formula	symmetry	system	method	remark	result
polar orthorhombic (Pca21) ZrO2 with La on 6.25% of the cation sites and compensating vacancies on 1.56% of the O sites	-	(001) film at -2% biaxial strain, one quasi-random Zr30La2O63 cell	r2SCAN+rVV10	-	mean Born effective charge of La 4.34 e; mean Born effective charge of Zr 5.36 e; mean Born effective charge of O -2.69 e
zinc-blende aluminum phosphide	F-43m	As incorporated on the Al sublattice, neutral	HSE06 (partly with r2SCAN force constants) + T-matrix and Boltzmann transport	the same calculation in r2SCAN missed its lab check; from a small supercell, whose images affect the defect strongly	lattice thermal conductivity at 300 K (1e17 defects/cm³) 105 W/(m K); lattice thermal conductivity at 300 K (1e18 defects/cm³) 98.8 W/(m K); lattice thermal conductivity at 300 K (1e19 defects/cm³) 75.8 W/(m K); lattice thermal conductivity at 300 K (1e20 defects/cm³) 36.3 W/(m K); lattice thermal conductivity at 300 K (1e21 defects/cm³) 11.1 W/(m K)